Computed values

[GGA-PBEsol] ZnPtIrZr [I-4m2, no. 119]: lowest optical phonon at the zone centre (negative if imaginary) = 123.1 cm⁻¹
[HSE] In2Ti2N [R-3m, no. 166], (11-20) facet, 10.9 Å film: calculated band gap = 0.0 eV
[r²SCAN+rVV10] BaO6Br2 [C2/c, no. 15], (010) facet, 8.1 Å film: surface energy = 0.4 J/m²
[r²SCAN+SOC] AlIn2N2As [Imm2, no. 44], neutral missing aluminum atom (VAl), 30-atom cell: density of states within about 0.4 eV of the Fermi level = 0.100 states/eV per atom
[HSE] NiCo3Ti2 [R-3m, no. 166], hafnium-on-titanium substitution (HfTi), 1 in 8 (remark: doubtful: the cells may be in different spin or electronic states, so their differences needn't come from the stated change): density of states within about 0.4 eV of the Fermi level = 0.514 states/eV per atom
[r²SCAN0] HgCd5Se5Te [Cm, no. 8], neutral missing selenium atom (VSe) (site 3 of 5), 36-atom cell: calculated widest gap near the Fermi level = 2.632 eV, calculated gap between filled and empty levels = 2.632 eV
[GGA-PBEsol] Zn4STe3 [I-42m]: volume = 25 Å³ per atom
[r²SCAN+D3(BJ)] VRbN2 [Fd-3m, no. 227]: birefringence (extraordinary less ordinary index) = 0.000
[SevenNet-l3i5 (machine-learned potential)] PdNiPt4Fe8 [Amm2, no. 38]: transverse speed of sound in a polycrystal = 2.595 km/s, elastic Debye temperature = 377.2 K
[DD-RSH-CAM] Zn4CdO5 [I-4, no. 82], phosphorus-on-oxygen substitution (PO) (next to 1 Cd and 3 Zn), 1 in 15: calculated widest gap near the Fermi level = 1.717 eV, calculated gap between filled and empty levels = 1.717 eV, net spin moment of the cell = 1 μB, largest spin moment on one atom = 0.383 μB
[N12-SX] Mo2LaRbO8 [P4/nnc, no. 126], neutral missing oxygen atom (VO), 24-atom cell: calculated widest gap near the Fermi level = 3.050 eV, calculated gap between filled and empty levels = 2.511 eV
[r²SCAN] clinopyroxene FeCaGe2O6, (001) facet, 10.4 Å film: electron affinity = 2.9 eV
[r²SCAN] SnPb4S4Te [R3m, no. 160], (11-20) facet, 8.5 Å film (remark: doubtful: the cells may differ in a second way, such as a distortion that only some of them made, so their differences needn't come from the stated change): surface energy = 0.2 J/m²
[GGA-PBEsol] Pd2PtTe3Se3 [P3m1, no. 156]: lowest optical phonon at the zone centre (negative if imaginary) = 36.71 cm⁻¹
[MS1] AlPd2La5 [Fmmm, no. 69], lead-on-aluminum substitution (PbAl), 1 in 4 (remark: doubtful: it includes the strain energy of another functional's geometry): substitution energy = -1.1 eV
[PET-OMAD-S (machine-learned potential)] Ga6Ir4Y [I-42m, no. 121], (001) facet, 4.6 Å film: surface energy = 1.8 J/m²